Calculated properties

| compound | case | method | remark | ¹⁷O quadrupole coupling constant (C_Q) [MHz] |
|---|---|---|---|---|
| a-InZnO (In:Zn = 5:1) | O atom (bonded to 4 In and 1 Zn at 2.03 to 2.58 Å), non-defective cell, melt-quench realization 2 | r²SCAN with semicore states | such values missed their lab check; a learned potential made the glass | -0.77 |
| amorphous InGaZnO$_4$ cooled from the melt at 270 K/ps | O atom (bonded to 4 In; 3.43 Å from the defect) at interstitial H (charge -1; as H on metal; nearest metals In at 1.8 Å, In at 1.9 Å, In at 2.6 Å, Zn at 3.2 Å and In at 3.6 Å) | LAK on r²SCAN geometries | such values missed their lab check; a learned potential made the glass; usually not the lowest form at this charge | -1.39 |